DFT results

Compound, System, Functional, Remark, Optical transition level for charge -1 → 0 above E_V of 4H-SiC [eV], Lattice relaxation energy following the vertical -1 → 0 transition [eV], Configuration coordinate displacement ΔQ for the 0/-1 transition [amu^½ Å]
C on Si's site near the interface of nitrided SiO2 on the polar faces of 4H-SiC, "depth 1.9 Å in a-SiO₂ from interface 2, C-face 4H-SiC(000-1)/nitrided SiO₂, site bound to 4 O", DFT-HSE06, one site in one model; includes a wider rearrangement of the stack; its rebonding leaves an atom further out short of a bond; involves a charge that breaks a bond of the interface's own; not converged with the cell's size; this method missed its lab check; includes rebonding, 0.07, 1.88, 21.8